Calculated properties

inverse spinel Zn2SnO4 [Imma], interstitial Fe | r²SCAN | change in total cell magnetisation on addition of one iron atom: 3.97 μB
ZnCd2Hg2Te5 [I-4m2, no. 119], Fe_i | r²SCAN+rVV10 | change in total cell magnetisation on addition of one iron atom: 3.88 μB
Ta5Al3C [P63/mcm], interstitial Fe | r²SCAN | change in total cell magnetisation on addition of one iron atom: 2.36 μB